DFT results

At the GGA-PBEsol level, orthorhombic La2AlSi [Amm2] shows a lowest ω_opt(Γ) (< 0 if imaginary) of 89.12 cm^-1. At the PET-OMAD-S (machine-learned potential) level, AlTe [Fm-3m] (+1.5% uniaxial strain along [001]) (remark: without LO-TO splitting) shows a maximum zone-center phonon frequency (no LO-TO splitting) of 170 cm^-1. At the PBEsol+SOC level, Ni5Al [Cmmm] (-4.5% uniaxial strain along [001]) shows a density of states within about 0.2 eV of the Fermi energy of 1.163 states/eV per atom, a largest on-site spin moment of 0.282 μB and a largest magnitude of the atomic orbital moment μL of 0.021 μB. According to GGA-PBEsol, Ba2In2O5 [P4/mmm] has a modulus of rigidity (Hill average) of 26.59 GPa, a Hill-averaged Young's modulus of 73.57 GPa, a C11 of 159.2 GPa, a C12 of 153.3 GPa and a C13 of 59.15 GPa. At the r2SCAN+D3(BJ)-ATM level, rhombohedral TiAlO3 [R-3] (biaxially strained by +1% in the (0001) plane, cell otherwise fixed) shows a density of states within about 0.2 eV of the Fermi energy of 0.398 states/eV per atom, a spin polarization near the Fermi level of 100 %, a largest on-site spin moment of 0.736 μB, an E_strained − E_unstrained of 3.368 meV per atom and an average in-plane stress (σxx + σyy)/2 (tensile > 0) of 5.520 GPa. At the r2SCAN+rVV10 level, trigonal Mg2Hg2Se3Te [P3m1] shows a calculated Eg^dir of 0.390 eV. At the PBEsol+D3 level, tetragonal Ca4AsSbO [I4mm] ((100)-plane biaxial strain: -0.8%) shows a calculated Eg^dir of 1.210 eV. According to r²SCAN, tetragonal YScO2H2 [P-4m2] (remark: without LO-TO splitting) has a maximum zone-center phonon frequency (no LO-TO splitting) of 1253 cm^-1. According to GGA-PBEsol, CaSn2Se3 [P-3m1] has a bulk modulus B0 of 54 GPa. At the HSE level, pyrite-type GeN2 [Pa-3] (+1.5% biaxial strain in the (001) plane) shows a calculated Eg^dir of 4.053 eV. According to r²SCAN, tetragonal Co4Zn [I4/m] (at a pressure of 16 GPa) has a V/N of 10.5 A^3/atom. According to r²SCAN, monoclinic GeSbF5 [C2/c] has a crystal density of 3.806 g/cm3, a mean NN distance of 2.046 Å, a cell parameter a of 8.707 Å, a lattice parameter c of 8.457 Å, a conventional-cell β of 109.9 ° and a mean distance between the antimony site and the 6 closest atoms of 2.211 Å. At the r²SCAN level, monoclinic In4Al3P6Bi [Cm] shows a calculated band gap of 0.95 eV. According to GGA-PBEsol, hexagonal Ti3C2P [P63/mmc] has a V/N of 11.4 A^3/atom. At the PET-MAD-S 1.6 (machine-learned potential) level, rhombohedral SrAu6F8 [R-3] shows a formation energy from the elements of -1.30 eV/atom. According to r²SCAN, trigonal InGa2Al3N6 [P3m1] (remark: without LO-TO splitting) has a maximum zone-center phonon frequency (no LO-TO splitting) of 839 cm^-1. At the r2SCAN+D3(BJ)-ATM level, rhombohedral CsLuTeSe [R3m] shows a static εr of 11.6. At the GGA-PBEsol level, trigonal SrFe2Sb2 [P-3m1] shows a V/N of 23.1 A^3/atom. At the PET-OMAD-S (machine-learned potential) level, Zn2HgSbI3 [Pm] shows a bulk modulus B0 of 15 GPa. According to HSE, In2Al2PAs3 [Pmm2] has a formation energy from the elements of -0.49 eV/atom. According to r2SCAN+rVV10, hexagonal Pt3InSb [P-6m2] has a density of states within about 0.2 eV of the Fermi energy of 0.459 states/eV per atom. At the GGA-PBEsol level, trigonal Mg2CdP2 [P3m1] (remark: doubtful: two programs disagree under PBEsol) shows a lattice thermal conductivity κL along c at 300 K of 1.789 W m⁻¹ K⁻¹. At the HSE12 level, orthorhombic HRhS2 [Pmn21] shows a calculated band gap of 1.78 eV. At the HSE level, hexagonal KAgF2 [P63/mmc] shows a V/N of 17.1 A^3/atom.